compound & space group & theory & RPA formation energy minus that of the density functional [eV per atom] \\
\hline
rock-salt TiN & Fm-3m & derived from r2SCAN and from the RPA on formation and cohesion (on PBEsol's orbitals) & 0.20 \\